Calculations on the TaC(001)/Ir(111) (rock-salt/fcc) heterostructure (stack given from the bottom upwards, 10:15 matched surface cells, coherency strain up to 1.9%, azimuthal misorientation 4° between successive crystals' close-packed rows) with DFT (r2SCAN) (remark: an idealized interface) yield a net Bader charge of the lower TaC layer normalised by area of 3.0 e/nm² and an areal Bader charge density of the top Ir of -3.0 e/nm².